DFT results

oxygen interstitial near the heterointerface of an amorphous Al$_{2}$O$_{3}$ film on amorphous SiO$_{2}$ (at a depth of 4.7 Å in amorphous Al$_{2}$O$_{3}$ from interface 1, bonded to 2 Al + 1 O for q = +1 and to 3 Al for q = -2) was studied in TASK (remark: one site in one model; the glass itself may hold the carrier; includes a wider rearrangement of the stack; the defect moves or rebonds away from this site; not converged with the cell's size; its depth differs with its charge; the same calculation in HSE06 missed its lab check), where its transition level above valence band of amorphous Al2O3 (0/-2) equals 0.94 eV.